Calculated properties

DFT (r2SCAN) run on Cr5Se8 (chromium selenide) (C2/m, No. 12), (20-1) surface plane finished: surface energy = 0.48 J/m²
r2SCAN0 run on CuMgVO4 (copper magnesium vanadium oxide) (Cmcm, No. 63) finished: energy of formation = -2.33 eV per atom
r2SCAN+rVV10 run on ordered AlSb0.5As0.5 (I-42d, No. 122) finished: energy of formation = -0.40 eV per atom
DFT (r2SCAN) run on Sc6RhTe2 (scandium rhodium telluride) (P-62m, No. 189) finished: ratio of the second-greatest to the greatest of the three principal plasma energies = 0.54, share of sunlight that a flat surface absorbs = 48 %, transmittance of daylight through a film 200 nm thick = 0.00 %, plasmonic quality −ε1/ε2 at 555 nm = 0.00, reflectance at 555 nm = 42 %, contrast of the reflectance between polarisations at 555 nm = 1 points